DFT results

Ga substituting for Au (12-fold site) in CaAu6Ge2 (P4/mmm) (1 in 24) was studied in PET-OMat-S (machine-learned potential), where its substitution energy equals -0.28 eV. Within SCAN+rVV10, the (11-20) surface of MgVN2 (R-3m) (5.8 Å film) is found to have a net moment of 0.25 μB/atom.